Calculated properties

Formula, System, Theory, Remark, Thermodynamically stable charge state with the Fermi level at the Si valence band maximum [e], Stable charge state at the Si CBM [e]
an O vacancy with added F near the interface of HfO2/SiO2 on Si(001), "0.1 Å into the amorphous SiO2 from interface 1, the upper (001) face of Si against SiO2", HISS, one site in one model; shallow levels aren't counted, 1, -1
Si dangling bond (backed by two O and one Si) with added O near the interface of SiO2 on Si(001) (model 2), distance from interface 1 into the amorphous SiO2: 0.9 Å, HSE06, one site in one model; shallow levels aren't counted; a lower structure may be missing; the passivant also bonds to other atoms, 1, -1